DFT results

Task: estimate the RPBE ΔSCF on r2SCAN+rVV10 geometries result for a surface Ti atom (bonded to 5 N, and to Cl of the adsorbate; level with the adsorbate-free surface's top heavy atom; one of 3 alike) beside intact adsorbed MoOCl4 on bare TiN (100) substrate (θ = 0.86 nm⁻²) (remark: its lab check passed, but had no case like this; partly dissociated, with a bond stretched by over 18%; may be in another magnetic state; its calibration, in a metal, may not carry over; may include a change of magnetic state).
Answer: Ti 2p3/2 BE (vs. EF, one-point calibration to experiment) 454.63 eV

Q: What does r2SCAN ΔSCF on r2SCAN+rVV10 geometries give for a surface Ti atom (bonded to 5 O, and to N of the adsorbate; 0.7 Å below the adsorbate-free surface's top heavy atom) beside intact adsorbed N2H4 on bare anatase TiO2(101) (coverage 0.86 per nm²) (remark: its calibration, in a metal, may not carry over; less sure, as electrons probably drifted into a level that the hole pulls down; less sure for a transition metal in a compound)?
A: The Ti 2p3/2 binding energy (referenced to the vacuum level of the adsorbate-free surface, calibrated to one measured line) is 463.24 eV.

Task: estimate the RPBE ΔSCF on r2SCAN+rVV10 geometries result for a surface Ti atom (bonded to 9 Ti, and to Cl of the adsorbate; level with the adsorbate-free surface's top heavy atom; one of 5 alike) beside the adsorbed product of the step WCl5 → WCl4* + Cl* on bare Ti(0001) surface (θ = 0.84 nm⁻²) (remark: its lab check passed, but had no case like this; the product may have lower forms).
Answer: Ti 2p3/2 BE (vs. EF, one-point calibration to experiment) 453.76 eV and Ti 2p3/2 chemical shift referenced to the substrate's own Ti 2p3/2 line 0.02 eV